First-principles data

| formula | space group | system | method | remark | result |
|---|---|---|---|---|---|
| CO2 adsorbed on Ir(111) already carrying 7.8 CO adsorbates per square nanometre | - | slab cell with a surface area of 1.03 nm² | r2SCAN+rVV10//rev-vdW-DF2 | the same calculation in rev-vdW-DF2 missed its lab check on clean surfaces | binding energy to the surface (negative if bound) -0.24 eV; adsorption energy penalty vs. the clean surface (positive = weaker binding) 0.02 eV |
| non-crystalline In–Ga–Zn oxide with [In]:[Ga]:[Zn] = 1:1:2 | - | In atom (bonded to 5 O and 1 H; to 6 O without the defect; 2.02 Å from the defect) at an O vacancy with one H 4.3 Å away (charge -1; as H on metal; the missing O was bonded to 2 In and 2 Zn; the metals nearest to the vacant site are In at 1.7 Å, Zn at 1.9 Å, Zn at 2.0 Å, Zn at 2.6 Å and Zn at 3.3 Å) | r2SCAN | not checked against measurements; a learned potential made the glass; it may ionize in a larger cell; metals trap two of the electrons, and in HSE06 such forms are almost never as stable as charge +1; includes a lasting rearrangement of the glass; without the cell's charged background, about 0.2 eV higher per unit of positive charge; with the core hole its sign may differ | ΔEB(In 1s, initial state) with respect to the pristine-film In average 0.52 eV; ΔEB(In 1s, initial state) with respect to the same site in the defect-free cell 0.12 eV |
| gaseous TiMeF3 | - | name: trifluoro(methyl)titanium | binary-encounter-Bethe (BEB) theory on G0W0 levels//ωB97X-D3(BJ) | not checked against measurements | 12 eV total electron ionisation (EI) cross-section 0.0545 Å²; 15 eV total electron ionisation (EI) cross-section 0.319 Å²; 20 eV total electron ionisation (EI) cross-section 2.06 Å²; 30 eV total electron ionisation (EI) cross-section 5.09 Å²; 50 eV total electron ionisation (EI) cross-section 8.08 Å²; 70 eV total electron ionisation (EI) cross-section 9.26 Å² |
| Pt diffusion along the coincidence-site-lattice interface between Ru(0001) and Ti-terminated TiN(111) | - | commensurate 16:13 interface supercell, rotated 13.9°, TiN strained 0.3%/0.3% | RPBE | the same calculation in r2SCAN missed its lab check; an idealized interface | energy change on segregation from the lowest-energy site in bulk Ru (negative if energetically favourable) -0.63 eV |
| niobium carbide (NbC) | No. 225 | lanthanum atom occupying a niobium lattice site, Δμi ≤ 0 and vacancy E_f ≥ 0 as the only bounds on the rich limits, no limits from other compounds | r2SCAN | not checked against measurements; may not be converged with the cell's size | dissolution energy of La from bulk La (Nb-rich) 2.70 eV; dissolution energy of La from bulk La (C-rich) 2.64 eV |
| reaction Ru(C6H6)(chd)* → Ru(chd)* + C6H6* on Ru(10-15) precovered with 5.9 NH per nm² | - | 1.69 nm² cell, chd: 1,3-cyclohexadiene | rev-vdW-DF2 | the layer rearranges into a higher form than its reference, and a lower one may exist; the search may have missed a lower arrangement of the layer | length of the breaking Ru-C bond in the transition state 3.26 Å; magnitude of the imaginary vibrational wavenumber at the saddle point, slab kept rigid 49 1/cm; net QTAIM charge on the adsorbate in the transition state -0.44 e; ΔZPE‡ (forward) -0.03 eV |
| LaCl3(s) | P63/m | etch reaction LaCl3(s) + 2 NMe3(g) → LaCl3(NMe3)2(g) | HSE06-D3(BJ)//r2SCAN+rVV10 | only r2SCAN+rVV10 has a lab check's verdict | overall reaction energy, normalised to the number of atoms removed 0.98 eV |
| clean Mo(110) surface | - | band of the bend of CH bonded to two C, Mo and Pt (mixed with the rock of CH3 bonded to C; bend of CH bonded to two C and three Mo; one mode per cell) at the reacting site after the step Pt(MeCp)Me3 → Pt(MeCp)Me2* + Me*, 1.1 nm² per periodic cell | r2SCAN+rVV10 | such values missed their lab check in r2SCAN+rVV10; other bonds also changed, which the equation doesn't show; the product may have lower forms | harmonic frequency 1036 1/cm |
| 4H-silicon carbide | - | pair made of interstitial carbon and a sulfur atom occupying a carbon lattice site, hexagonal C site, spin moment 0 μB in charge state +2 and 1 μB in charge state +1 | DD-r2SCAN | it has rearranged away from the named sites; the pair isn't bound at some charges; such values missed their lab check | vertical PL energy, conduction band electron captured by the defect at q = +2 1.61 eV; vertical absorption energy for exciting an electron from the defect at charge +1 to the conduction band 3.15 eV; classical (Franck-Condon) emission energy for radiative hole capture at charge +1 0.35 eV; vertical excitation energy from the VBM to the defect level, initial charge state +2 1.89 eV |
| O vacancy complexed with NH near the o-Hf0.5Zr0.5O2(100)/a-Al2O3 heterointerface | - | z = 0.0 Å into amorphous Al2O3, with z = 0 at interface 1 | TASK | one site in one model; the passivant doesn't stay bonded at the defect; the same calculation in HSE06 missed its lab check | Et − EV (+2/0, o-Hf0.5Zr0.5O2) 1.07 eV |
| non-crystalline In–Ga–Zn oxide with [In]:[Ga]:[Zn] = 1:3:2 | - | O atom (bonded to 3 Ga at 1.86 to 1.94 Å), no defects, quench #6 | r2SCAN with semicore states | such values missed their lab check; a learned potential made the glass | ¹⁷O quadrupolar coupling constant C_Q 4.60 MHz |
| reaction Rh(CH2CHCHCH2)(Cp)* + O* → Rh(CH2CHCHCH2)* + cyclo[CH(O)CHCHCHCH]* on Rh(211) precovered with 7.9 O per nm² | - | slab cell with a surface area of 1.78 nm² | harmonic transition-state theory on optB88-vdW//rev-vdW-DF2 | the same calculation in rev-vdW-DF2 missed its lab check on clean surfaces' barriers; the layer rearranges into a higher form than its reference, and a lower one may exist; the surface itself rearranges; only an estimate, as no saddle converged; may be too fast, as any rise to the separated fragments isn't counted | log10 of the forward reaction rate per site in s⁻¹ at unit coverages and 200 °C -28.8; log10 of the forward reaction rate per site in s⁻¹ at unit coverages and 300 °C -21.5; log10 of the forward reaction rate per site in s⁻¹ at unit coverages and 400 °C -16.4 |
| CuAu-I ordered In0.5Ga0.5As | No. 115 | iridium atom occupying a gallium lattice site, ordered alloy, lowest-energy configuration for each charge state | r2SCAN | the spin is unsure; not checked against measurements | relaxation volume in charge state 0 -2.8 Å^3; slope of the defect formation energy versus biaxial strain in the (001) plane (tensile positive) for charge state 0 -48 meV/%; change in defect formation energy per % tensile strain, uniaxial stress along tetragonal [100], in charge state 0 -23 meV/% |
| Ni2Al3 | No. 164 | interstitial chlorine diffusion, along the fastest diffusion direction, in the (001) plane | r2SCAN+rVV10 + harmonic transition-state theory on rescaled r2SCAN geometries and vibrations | not checked against measurements; the lowest interstitial has a host atom off its site, which may take a high barrier to reach; in the undisturbed crystal it would dissolve less, bind to vacancies much more strongly and perhaps move faster; the barrier for three-dimensional diffusion is at rougher settings; one hop wasn't confirmed by a DFT saddle, so a barrier may be higher; reaching this path from the most stable site may cost more | log₁₀ D (D in m²/s) at 100 °C -22.0; log₁₀ D (D in m²/s) at 400 °C -15.3; log₁₀ D (D in m²/s) at 800 °C -12.3; diffusion Ea (local Arrhenius slope, 400 °C) 1.10 eV; log10 of the diffusion pre-exponential factor D0 (m²/s) at 400 °C -7.1 |
| germanium (Ge) | - | sulfur at a substitutional site, 1×10²⁰ cm⁻³ of defects in the +2 charge state, neglecting phonon-carrier scattering | PBEsol (partly with r2SCAN force constants) + T-matrix and Boltzmann transport | the same calculation in r2SCAN missed its lab check on dopants that give free carriers; from a small supercell, whose images affect the defect strongly; the host's gap nearly or wholly closes in this functional; the force constants are rough; sensitive to a small gap between the defect's levels | average phonon-defect scattering rate at 0.5 THz 0.031 ns⁻¹; average phonon-defect scattering rate at 1 THz 0.48 ns⁻¹; average phonon-defect scattering rate at 1.5 THz 2.9 ns⁻¹; average phonon-defect scattering rate at 2 THz 25 ns⁻¹; average phonon-defect scattering rate at 3 THz 21 ns⁻¹; average phonon-defect scattering rate at 4 THz 20 ns⁻¹ |
| rutile germanium dioxide | No. 136 | niobium atom occupying a germanium lattice site, most stable geometry for each charge state | DD-r2SCAN | the supercell may bias an open shell's anisotropy; not checked against measurements | slope of the defect formation energy versus biaxial strain in the (001) plane (tensile positive) for charge state 0 -106 meV/%; strain derivative of the defect formation energy under uniaxial tension along [100], charge state 0 -28 meV/% |
| monoclinic HfO2 | P21/c | N on O's site next to S on O's site, charge 0, spin 1/2, on the O site with 4 Hf at a mean 2.20 Å and the O site with 3 Hf at a mean 2.08 Å, about C1 symmetry, nucleus: Hf with 5 O at 2.06 to 2.25 Å, 1 N at 2.18 Å and 1 S at 2.59 Å, 2.18 Å from the atom with the most spin | PBEsol on HSE06 geometries | this charge is never the stable one; the isotropic part lacks core polarization | ¹⁷⁷Hf isotropic hyperfine parameter a_iso -13.2 MHz; ¹⁷⁷Hf anisotropic hyperfine parameter b (A∥ = a + 2b) 2.18 MHz |
| (101) surface of α-cristobalite SiO2 with 4.9 Q³ silanols/nm² | - | band of the rock of CH3 bonded to Si (mixed with the antisymmetric Si-C stretch of CH3 bonded to Si; the 2nd highest in wavenumber of 3 such; 2 modes per cell) at the reacting site after the step Hf-O-H* + SiMe3(NMe2) → Hf-O-SiMe3* + HNMe2 (earlier: HfCl4 binds at O-H and loses Cl as HCl, then H2O replaces the grafted group's Cl with OH, releasing HCl (three times)), 1.6 nm² per periodic cell | r2SCAN+rVV10 | not checked against measurements; the product may have lower forms | IIR per cell (E ⊥ surface) 19 km/mol |
| gas-phase abstraction Pt(CH3)3Cp + Cl → Pt(CH2)(CH3)2Cp + HCl | - | - | ωB97X-D3(BJ) | - | molar reaction entropy ΔrS at T = 298 K and p = 1 bar 28.9 J/(mol K); vibrational zero-point term in ΔrH -19.0 kJ/mol |
| Zn_Hf point defect close to the interface of amorphous HfO2 on amorphous In3GaZn2O8 | - | 0.9 Å deep in the a-HfO2 layer measured from interface 2, bonded to 8 O | HISS | one site in one model; a metastable level in HSE06; includes a wider rearrangement of the stack; involves a charge at which the stack's own anions bond to each other; not converged with the cell's size; the same calculation in HSE06 missed its lab check | thermodynamic charge-state transition energy (+2/+1) measured from the valence band top of amorphous In3GaZn2O8 1.50 eV |
| Au_4/ML-MoTe2 (ML = monolayer) | - | not reacted with the substrate | PBEsol | the same calculation in r2SCAN+rVV10 missed its lab check; the flat form isn't level | E(heaped or upright) − E(flat-lying) -0.25 eV |
| tungsten trioxide (WO3) | No. 14 | gold atom occupying a tungsten lattice site | r2SCAN | this charge state isn't settled | QTAIM charge of the Au atom with the defect in the +1 charge state 1.43 e |
| oxygen-vacancy–hydrogen complex near the interface of an amorphous ZrO2 film on amorphous Al2O3 | - | z = 0.6 Å into amorphous ZrO2, with z = 0 at interface 1 | HSE06 | one site in one model; a lower structure may be missing; the passivant doesn't stay bonded at the defect; a nearby site is lower; a lower state of another sort isn't counted; includes a wider rearrangement of the stack; its depth differs with its charge; not checked against measurements | binding energy Eb referenced to an isolated H atom, positive for a bound state, for the Fermi level at the valence band maximum of amorphous ZrO2 5.16 eV; E_bind of H (isolated-atom reference, positive = stable against loss of the atom), EF at mid-gap of amorphous ZrO2 2.63 eV |
| bare (111)B face of GaAs reconstructed with 2×2 periodicity | - | reaction H2S(g) → SH* + H* (dissociative adsorption) at two atoms of one trimer (bare As and bare As), in-plane supercell area 1.66 nm² | transition-state theory on ωB97M-V//r2SCAN+rVV10 | r2SCAN+rVV10 missed its lab check on barriers | log10 r (r in s⁻¹ per free site), from the gas phase at 1 Torr and 400 °C -11.3; log10 r (r in s⁻¹ per free site), from the gas phase at 1 Torr and 550 °C -8.7; log10 r (r in s⁻¹ per free site), from the gas phase at 1 Torr and 700 °C -6.8; log₁₀ of the first-order rate constant for reaction from the adsorbed state, in s⁻¹, at 400 °C -4.4 |